DFT results

Compound; Symmetry; Case; Method; Result
Ti6GaBSb; P-6, hexagonal; uniaxial strain ε = +0.5% along [0001]; DFT-PBE; volume 16 Å3/atom
Li4Cd2CS2; P4/mmm, tetragonal; -; DFT-PBE; volume 16 Å3/atom
BaHfFe2Si2; P4mm, tetragonal; (100)-plane biaxial strain: -0.8%; DFT-PBE; "unit cell dimension c 7.792 angstrom; density 6.599 g/cm^3; nearest-neighbor distance averaged over all atoms 2.526 angstrom; minimum first-shell coordination distance d_min of Fe 2.302 angstrom; longest Fe–neighbour distance in the first coordination sphere 2.795 angstrom; perpendicular strain ε⊥ along the (100) normal 0.356 %"
NbSiC2; P6_3mc, hexagonal; pressure: 20 GPa; DFT-r2SCAN; N(E) within ~0.2 eV of EF 0.362 states/eV per atom